r2SCAN on r2SCAN+rVV10 geometries predicts that the reaction Si-O + H2 → Si-H + H-O of one molecule with one Si-O bond in Zn2SiO4 (amorphous) (one representative 1.68 Å bond forming angles of 87°, 108° and 108° at O, with 4 O ligands on the attacked Si and 1 Si and 3 Zn on the leaving O) (remark: not checked against measurements; a learned potential made the glass; the search is unsure in glasses with a metal) has an energy of the molecule beside the bond before it reacts (relative to the free gas and the empty glass) of 0.16 eV.
HSE06 on r2SCAN geometries predicts that an O atom (bonded to 2 In and 1 Zn; to 2 In and 2 Zn without the defect; 3.11 Å from the defect) at an O vacancy (charge +2; the missing O was bonded to 3 In; nearest metals In at 2.3 Å, In at 2.3 Å, In at 2.4 Å, Zn at 3.1 Å and In at 3.6 Å) in amorphous indium-zinc oxide (2:1 In:Zn) (remark: such values missed their lab check; a learned potential made the glass) has a quadrupole coupling C_Q of ¹⁷O of 3.81 MHz.
HSE06 on r2SCAN geometries gives the O atom (of those within 4 Å) whose 1s level changes most at an O vacancy holding one H (charge +1) in amorphous In2O3 (remark: such values missed their lab check; a learned potential made the glass; some sites include a lasting rearrangement of the glass) a size of the quadrupole coupling C_Q of ¹⁷O (mean over 21 sites) of 3.69 MHz, a size of the quadrupole coupling C_Q of ¹⁷O (lowest of 21 sites) of 1.22 MHz, a size of the quadrupole coupling C_Q of ¹⁷O (highest of 21 sites) of 6.27 MHz, a scatter (1σ) of the size of the quadrupole coupling C_Q of ¹⁷O (over 21 sites) of 1.66 MHz, a size of the quadrupole coupling C_Q of ¹⁷O (mean over the 10 sites where it's bonded to 3 In) of 5.24 MHz and a size of the quadrupole coupling C_Q of ¹⁷O (mean over the 11 sites where it's bonded to 4 In) of 2.28 MHz.
DD-PBE0 on HSE06 geometries predicts that P on Ga's site in zinc-blende GaP in F-43m (charge -1, spin 1/2, about C3v symmetry, nucleus: Ga with 4 P at 2.32 to 2.38 Å, 4.66 Å from the atom with the most spin, mean of 3 alike) has a net spin on the atom (in its Voronoi cell) of 0.003 electrons.